Computed values

DFT (PBE) predicts that AgBS₂ [I4̄2d] has a net magnetic moment μ of 0.00 μB/atom.

r2SCAN+rVV10 predicts that ordered ZnIn₀.₅Ga₀.₅Te₂ [Ama2] has a theoretical density of 5.63 g/cc, a formation energy with respect to competing phases of 117 meV/atom and a cohesive energy of 2.75 eV/atom.

DFT (PBE) gives the Y-Mn-Ga compound YMnGa [P4/nmm] a maximum atomic magnetic moment μ_max of 3.14 Bohr magnetons, a μ0M of 0.00 T, an absolute value of the spin polarization at EF of 0.0 % and an energy advantage of parallel spin alignment over the best alternative arrangement of -75 meV per magnetic atom.

r2SCAN meta-GGA predicts that Zr2Co3Sb2 [P-4m2] has an average volume per atom of 16.9 Å³/atom.

In experiments on AsI3 (hexagonal, R-3), the density is 4.73 g/cm³ (298 K). r2SCAN+D4 gives arsenous iodide [P1̄] a theoretical density of 4.69 g/cc and a formation energy with respect to competing phases of 15 meV/atom.

r2SCAN meta-GGA predicts that the cerium nickel silicide CeNi₉Si₄ [I4/mcm] has a heat of formation of -0.57 eV/atom.

PBE0 gives potassium tetrafluoroiodate(III) [C2/m] a heat of formation of -1.95 eV/atom.

DFT (PBEsol) gives ZnBe2N2 [P63mc] a theoretical density of 4.55 g/cc.